Computed values

Gold at a substitutional site complexed with antimony at a substitutional site in elemental silicon (charge +1, spin 1/2, about Cs symmetry, nucleus: Sb with 3 Si at 2.53 to 2.54 Å and 1 Au at 2.61 Å, part of the defect, 4.08 Å from the atom with the most spin) was studied in HSE (remark: the ground state is unsure), where its atomic f spin population ρf (PAW sphere) equals 0.001 electrons.